Computed values

formula  space group  experimental value  method  E<sub>f</sub> [eV/atom]
cubic perovskite strontium cobaltite  Pm-3m  -  r2SCAN+U  -1.86
Ni<sub>9</sub>Mo<sub>2</sub>O<sub>16</sub>  C2/m  -  r2SCAN+U  -1.34
Hf<sub>5</sub>TaOs<sub>3</sub>Cu  P4/nmm  -  r2SCAN  -0.40
Cs<sub>2</sub>PbZnF<sub>6</sub>  Fm-3m  -  PBE  -2.51
ScMoGe  I4/mmm  -  r2SCAN  -0.57
Hf2Pd2AlBi  I-42d  -  r2SCAN  -0.63
MgNi<sub>2</sub>B<sub>2</sub>  I4/mmm  -  r2SCAN  -0.26
beta-iron monoboride  -  formation enthalpy = -72.8 kJ/mol (orthorhombic, 298 K)  r2SCAN  -0.25